Simulation summary

With r2SCAN meta-GGA, we obtain for tetragonal Al₄CoFe₂ (space group I4/mmm) a site moments (Fe) of 1.87 μB, a site moments (Co) of -1.27 μB and a site moments (Al) of -0.04 μB.

Calculations on rhombohedral CrS₃Sc (space group R3̄) with r2SCAN meta-GGA yield a site moments (Sc) of 0.04 μB, a site moments (Cr) of 2.75 μB and a site moments (S) of -0.04 μB.

Calculations on hexagonal AlBaZn (space group P6̄m2) with r2SCAN meta-GGA yield a site moments (Al) of 0.05 μB.

Calculations on triclinic C₁₀H₂₂CoN₄O₁₆P₄ (space group P1̄) with r2SCAN+U+rVV10 yield a site moments (Co) of 2.64 μB.

Calculations on Ce3Pu2O9 (space group I-4m2) with r2SCAN meta-GGA yield a site moments (Pu) of 3.95 μB.

Calculations on rhombohedral Co₆Fe₂NiY₃ (space group R3̄m) with r2SCAN meta-GGA yield a site moments (Fe) of 2.83 μB, a site moments (Co) of 1.65 μB and a site moments (Ni) of 0.57 μB.

With r2SCAN meta-GGA, we obtain for ScMn2 (space group Cmcm) a site moments (Sc) of 0.04 μB.

Calculations on tetragonal FeNi₃Pt₁₂ (space group P4/mmm) with r2SCAN meta-GGA yield a site moments (Fe) of 3.54 μB.